Calculated properties

| Compound | Symmetry | System | Functional | Result | experimental value |
|---|---|---|---|---|---|
| LuYO₃ | P3m1, #156 | (112̄0) slab, 3.6 Å thin film | BLYP | IP 4.27 eV | - |
| 2H-gallium phosphide | - | (112̄0) slab, 5.7 Å thin film | PBEsol+D3(BJ) | electron affinity (EA) 4.63 eV | GaP (F-43m): electron affinity = 4 eV (300 K) |
| ordered W₀.₅Mo₀.₅O₂ | Cm, #8 | atomically thin sheet, layer count 2 | PBE+D3(BJ) | mean nearest-neighbor separation 2.030 Å; thickness between the outermost atoms 7.482 Å; average interlayer distance d 5.019 Å | - |
| ordered Al₀.₇₅In₀.₂₅Sb₀.₅As₀.₅ | Pmm2, #25 | neutral aluminum-site vacancy (site 3 of 3), 32-atom supercell, referenced to the pure elements | PBEsol | formation energy 2.58 eV | - |